With r²SCAN+rVV10, we obtain for a Hf atom (bonded to 4 Cl, and to F of the surface) of intact adsorbed HfCl4 on (0001) face of beta-Si₃N₄ with surface densities of 6.0 nm⁻² F and 6.0 nm⁻² NH (adsorption density 0.67 nm⁻²) a minimum Hf–Cl bond length of 2.30 Å, a maximum Hf–Cl bond length of 2.35 Å, a Hf–F bond length to the surface of 2.39 Å and a perpendicular height above the outermost heavy atom of the adsorbate-free substrate of 2.4 Å.